Computed values

* Ir diffusion along the coincidence-site-lattice interface between Rh(111) and Al-terminated α-Al2O3(0001), coincidence-site match of 3:1 surface cells, θ = 30°, Al2O3 strain -2.2%, -2.2%: PBEsol (remark: the same calculation in r2SCAN missed its lab check; an idealized interface; the cell's two interfaces act on each other across the thin layer) migration barrier of the pair of substitutional Ir and a vacancy on Rh sites (along [-101]) 2.37 eV, migration barrier of the pair of substitutional Ir and a vacancy on Rh sites (along [1-21]) 2.37 eV